DFT results

When chalcopyrite MgSiP<sub>2</sub> is calculated with r2SCAN, the lattice parameter along the a axis is 5.722 Å, the lattice parameter c is 10.19 Å, the mass density is 2.276 g cm⁻³ and the nearest-neighbor distance averaged over all atoms is 2.326 Å. When it is measured, a = 5.718 Å (chalcopyrite, 298 K) and the density is 2.29 g/cm³ (chalcopyrite, from lattice constants).